DFT results

We ran r²SCAN+rVV10 on one H2O molecule in SiO2 (amorphous) (at one cell's bottleneck, in a ring of 8 Si and 8 O atoms, centred 2.16 Å from the nearest atom of the undisturbed glass, closest contact H to O 2.00 Å, at the transition state) (remark: a learned potential made the glass) and found that its rigid-host harmonic frequency ω of guest mode 7 (in descending order of frequency) is 270 cm⁻¹ and its rigid-host harmonic frequency ω of guest mode 8 (in descending order of frequency) is 190 cm⁻¹.